DFT results

1. BaCaO6ScTa (F-43m, No. 216): LDA hole conductivity effective mass (directional harmonic mean) 1.230 m_0, max. Γ phonon freq. (computed cell) 883.4 cm⁻¹
2. Au3Ba2Ge (Pmm2, No. 25), neutral Au vacancy defect (VAu) (next to 1 Au and 2 Ge), 24-site supercell: r2SCAN average outward movement of the atoms coordinating the defect site 0.057 Å, largest displacement of a host atom 0.086 Å
3. Ag8MgSn2 (P-1, No. 2), neutral Ag vacancy defect (VAg) (site 1 of 4), 33-atom supercell, referenced to the pure elements: HSE06 (remark: doubtful: it includes the strain energy of another functional's geometry) E_f 0.5 eV
4. BaGe4Pd4 (I4/m, No. 87), (101)-oriented surface, 8.3 Å thick: optB86b-vdW calculated energy gap 0.0 eV
5. ordered Mg0.2Zn0.8Se0.8Te0.2 (Cm, No. 8), neutral Se vacancy defect (VSe) (site 4 of 4), 30-site supercell: HSE06 calculated largest eigenvalue gap in the neighborhood of the Fermi level 2.511 eV, calculated HOMO-LUMO gap 2.511 eV
6. Ti2Cr2CN3 (R-3m), (11-20) surface, 7.4 Å film: MACE-MPA-0 (machine-learned potential) surface energy per unit area 2.2 J/m2
7. As2CoHfY (P63mc, No. 186), (10-10)-oriented surface, 10.4 Å thick: HSE06 (remark: doubtful: it includes the strain energy of another functional's geometry) surface energy per unit area 2.0 J/m2
8. GaPt2Ti (Pmmn, No. 59), Ge on the Ga site (GeGa), 1 of 8 replaced: PBEsol substitution energy E_sub 0.5 eV
9. NbS2 (P42/mnm): HSE06 density of states within about 0.4 eV of the Fermi energy 0.406 states/eV per atom
10. Pt3Ni7 (Pmm2), (110) surface, 6.3 Å film: HSE06 calculated energy gap 0.0 eV
11. Ag3Mg4Rh2 (P-3m1, No. 164), neutral Mg-on-Rh antisite defect (MgRh), 36-atom supercell, referenced to the pure elements: r2SCAN E_f 1.2 eV
12. TiW4 (I4/m, No. 87), (110)-oriented surface, 10.0 Å thick: r2SCAN vacuum work function 4.1 eV
13. CaMgO8S2 (P-3m1, No. 164): vdW-DF3-opt1 (remark: doubtful) hole conductivity effective mass (directional harmonic mean) 2.537 m_0
14. AuS4V2 (Imm2, No. 44), (100)-oriented surface, 7.8 Å thick: PBEsol density of states within about 0.2 eV of the Fermi energy 0.675 states/eV per atom
15. ZrNbCAs (P-3m1), neutral As vacancy, 32-atom cell, from the pure elements: MACE-MPA-0 (machine-learned potential) E_f 2.3 eV
16. Mo3Nb2Si10 (Fmmm, No. 69), (010)-oriented surface, 8.0 Å thick: HSE06 vacuum work function 4.3 eV
17. Ge9Sn5 (Imm2, No. 44), Al on the Sn site (AlSn) (site 3 of 5), 1 of 10 replaced: rev-vdW-DF2 density of states within about 0.4 eV of the Fermi energy 0.173 states/eV per atom
18. Co4Pt3Rh (C2/m, No. 12), (010)-oriented surface, 4.0 Å thick: PBEsol density of states within about 0.2 eV of the Fermi energy 1.501 states/eV per atom, spin polarization near the Fermi level -50.66 %, largest local magnetic moment (spin contribution) 2.049 μ_B
19. Ga4HfV2 (I4/mmm, No. 139), (101)-oriented surface, 16.0 Å thick: PBEsol density of states within about 0.2 eV of the Fermi energy 0.602 states/eV per atom
20. Pd5Au (P4/mmm): PET-OMat-S (machine-learned potential) average volume per atom 16 Å3/atom
21. Hf2S2Se4Zr (C2/m, No. 12): r2SCAN+D3(BJ) average volume per atom 24 Å3/atom
22. Au2SSe3SnSr (P1, No. 1): PBEsol hole conductivity effective mass (directional harmonic mean) 0.516 m_0
23. Ta2Mo3 (R-3m): r2SCAN density of states within about 0.4 eV of the Fermi energy 0.474 states/eV per atom
24. CuSbSr (P63/mmc, No. 194), Lu on the Sr site (LuSr), 25% Lu substitution: BEEF-vdW density of states within about 0.4 eV of the Fermi energy 0.309 states/eV per atom